## wurtzite gallium nitride, Be(Ga)-V(N), net spin moment: 1 μB for charge +1, 0 μB for charge 0
DFT-r2SCAN results
remark: one charge is never the lowest (negative U)
mass-weighted lattice relaxation ΔQ between the +1 and 0 charge states: 3.49 amu^½ Å
maximum atomic displacement between charge states +1 and 0: 0.23 Å

## an O vacancy near the interface of Al2O3 on Ga-terminated GaAs(001), 0.1 Å into the amorphous Al2O3 from interface 1, the upper cation-terminated (001) face of GaAs against Al2O3
TASK results
remark: one site in one model; a metastable level in HSE06; includes a wider rearrangement of the stack; a lower structure may be missing; the same calculation in HSE06 missed its lab check
(+2/+1) charge transition level above the VBM of GaAs: 1.05 eV

## LaF3 surface with (0001) orientation, ligand transfer F* + Al(NMe2)3 → NMe2* + AlF(NMe2)2, which hands NMe2 to a top La atom (originally bonded to 9 F), surface unit cell of 1.33 nm²
ωB97M-V//r²SCAN+rVV10 results
remark: r2SCAN+rVV10 missed its lab check on barriers; a lower path may exist; no saddle was found; the barrier may be largely the molecule's release from another site
E(TS) − E(adsorbed state): 2.88 eV
maximum energy climb along the path through desorption, from any state to a later one: 2.88 eV

## the gas-phase insertion Al(CH3CH(CH3)O)(CH3)2 + SiHCl → Al(CH3CH(CH3)O)(SiHClCH3)(CH3)
r²SCAN-D4//ωB97X-D3(BJ) results
ΔrH(298 K): -207.0 kJ mol⁻¹